First-principles data

We ran r2SCAN+rVV10 on the band of the symmetric C-H stretch of CH3 bonded to N (5 modes per cell) at the reacting site after the step Zr-O-H* + Hf(NMe2)4 → Zr-O-Hf(NMe2)3* + HNMe2 (earlier: ZrCl4 binds at O-H and loses Cl as HCl, then H2O replaces the grafted group's Cl with OH, releasing HCl (three times)) on OH-terminated α-cristobalite SiO2(101) with 4.9 single Si-OH groups per nm² (1.6 nm² supercell) (remark: not checked against measurements; the product may have lower forms) and found that its integrated IR absorption intensity per cell, polarised along the surface normal is 190 km/mol.